Computed values

CdCoO2 (space group #166) by PBEsol → magnetic moment 0.76 Bohr magnetons per atom
CaSrO4 (space group #97) by GW (G0W0 from PBEsol) → calculated band gap 5.14 eV
W2MoSi6 (space group C2/m), +0.5% biaxial strain in the (010) plane by rev-vdW-DF2 → mean density of states in a window of roughly ±0.2 eV centred on E_F 0.089 states/eV per atom
Na2MnCl4 (space group Pbam), spins ferromagnetic by PBE0 → maximum local spin moment 4.589 Bohr magnetons
Mn3Co3Ga2N2 (space group #47), -1% biaxial strain in the (100) plane by PET-OMat-S (machine-learned potential) → strain energy per atom 2.412 meV atom⁻¹, half-trace of the in-plane stress tensor (compression negative) -3.621 GPa
CaCdO2 (space group #123), on the lattice of CaCuO2 by PW91 (remark: doubtful: the k-mesh, or the interpolation on it, may be too coarse) → mean density of states in a window of roughly ±0.2 eV centred on E_F 0.144 states/eV per atom
In2S3 (space group #166), -1.5% biaxial strain in the (0001) plane by HSE06@PBE → calculated direct gap E_g,dir 1.693 eV [measured: unstrained In2S3 (β, tetragonal, spinel type, I41/amd): smallest direct gap 2.03 eV]
TaIrAl2 (space group #119) by PBEsol → cell volume per atom 15.1 Å³/atom
ZrSSe (space group P3m1) by HSE06 → calculated direct gap E_g,dir 1.979 eV
PbGeP2 (space group #160), at 1.5 GPa by rev-vdW-DF2 → calculated band gap 0.00 eV
Ge2HfTiO6 (space group Fm-3m), on the lattice of Sn2HfTiO6 by r²SCAN → effective mass of electrons 0.30 mₑ
1T-PtSe2 by PBE → mean density of states in a window of roughly ±0.2 eV centred on E_F 0.231 states/eV per atom, average electron speed at the Fermi level 4.765 10⁵ m/s
Ag2YInTe4 (space group I-4) by LDA (remark: doubtful) → m_h* (harmonic average over directions) 0.624 mₑ
Mo12Pt2AgAl (space group #10), -3% biaxial strain in the (010) plane, other dimensions held by LDA → calculated band gap 0.00 eV
InGa4AlAs6 (space group P3m1), -1.5% uniaxial strain along [0001] by LDA → calculated direct gap E_g,dir 0.200 eV
Hf3Ti2N5 (space group #139) by LAK → cell volume per atom 11.1 Å³/atom
NaClF2 (space group #166) by PBEsol → calculated band gap 2.84 eV
SrCeO3 (space group #156), -2% biaxial strain in the (0001) plane by PBE → cell volume per atom 15.4 Å³/atom
Mo2Se3Te (space group #164) by PET-OMat-S+D3(BJ) (machine-learned potential) → cell volume per atom 20.9 Å³/atom
rutile SnO2 (space group P42/mnm), +2% biaxial strain in the (001) plane by MACE-MPA-0 (machine-learned potential) → lowest zone-center optical phonon frequency (negative if imaginary) 127.5 cm-1
AsTaO4 (space group #52) by PBE → calculated direct gap E_g,dir 2.780 eV
hcp Pb (space group #194) by EAM (force field) → lowest zone-center optical phonon frequency (negative if imaginary) 27.55 cm-1
stannite Cu2CdSnSe4 (space group I-42m), at 4 GPa by mBJ → calculated band gap 0.42 eV [measured: Cu2CdSnSe4 (tetragonal, I-42m) at ambient pressure: band gap 0.96 eV]
GaAlO3 (space group R-3), R-3 order with 62% unlike pairs by PBE → relative energy vs. R3c ordering 13.02 meV atom⁻¹
LuGaSn (space group #74) by PET-OMAD-S (machine-learned potential) (remark: without LO-TO splitting) → ω_max(Γ) 241 cm-1
BiVSe4 (space group #11), started as P21/m by PBE+D3(BJ) → cell volume per atom 28.1 Å³/atom
CuBeN (space group #14) by vdW-DF2 (remark: doubtful: it includes the strain energy of another functional's geometry) → ΔE_f -0.47 eV/atom
Zn2HfSnO6 (space group #146), +2% biaxial strain in the (0001) plane, other dimensions held by MACE-MPA-0 (machine-learned potential) → strain energy per atom 11.58 meV atom⁻¹, half-trace of the in-plane stress tensor (compression negative) 7.819 GPa
Co3Pd2Ni2 (space group #160) by EAM (force field) → cell volume per atom 12.4 Å³/atom
La2LuAlO6 (space group C2/m), +1.6% uniaxial strain along [001], other dimensions held by TPSS → m_h* (harmonic average over directions) 1.314 mₑ
Al3As3N8 (space group #6) by PET-OMat-S (machine-learned potential) → ΔE_f -0.16 eV/atom
InAl5Sb6 (space group #157) by MACE-MPA-0+D3(BJ) (machine-learned potential) → cell volume per atom 29.8 Å³/atom